First-principles data

Formula & Space group & Theory & Remark & Result \\
\hline
Hf$_4$FeIr$_3$ & No. 139 & DFT-HSE06 & doubtful & enthalpy of formation -0.8 eV/atom \\
C6H6B2F2O4 & P-1 & DFT (LDA) & doubtful & harmonic mean of the directional hole effective masses 4.113 mₑ \\